Task: estimate the r2SCAN+rVV10 result for TiCu3 [Pm-3m].
Answer: magnetic moment per atom 0.4 μ_B/atom